Computed values

Within rev-vdW-DF2, CH₃OH(a) → CH₃O(a) + H(a) on the Mo(321) facet (remark: not checked against measurements) is found to have a reaction energy (each species adsorbed separately) of -1.73 eV.
Within rev-vdW-DF2//r²SCAN+rVV10, the reaction [S]* + Hf(NMe2)4 → NMe2* + [S]Hf(NMe2)3* (Hf(NMe2)4 = tetrakis(dimethylamido)hafnium) at a full inhibitor layer of benzenethiol (bound by PhSH → C6H5* + S* + ½ H2; 1.9 per nm²) on Ru (0001), bare (1.57 nm² surface unit cell) (remark: not checked against measurements) is found to have a reaction energy (from the separated reactants to the adsorbed products) of 0.97 eV and a reaction energy (from the separated reactants to the separated products) of 3.95 eV.
Within HSE06-D3(BJ)//r²SCAN+rVV10, the reaction [C2H3O2]* + HfCp2Me2 → Me* + [C2H3O2]Hf(C5H5)2Me (HfCp2Me2 = bis(cyclopentadienyl)dimethylhafnium) at a full inhibitor layer of acetic acid (bound by AcOH + OH* → C2H3O2* + H2O; 3.4 per nm²) on amorphous SiO₂ film surface with an areal OH density of 4.1/nm² (1.45 nm² surface unit cell) (remark: not checked against measurements; one patch of a glass that a learned potential made; the separated products may be too high; the slab has a lower form) is found to have a reaction energy (from the separated reactants to the separated products) of -0.85 eV.
Within rev-vdW-DF2, the reaction RhCp(CO)2* + O* → RhCp(CO)* + CO2* on Rh(211) (remark: this method puts whole depositions too far uphill; a bond is so stretched that an adsorbate may be little more than its pieces) is found to have a reaction energy (each species adsorbed separately) of 0.33 eV.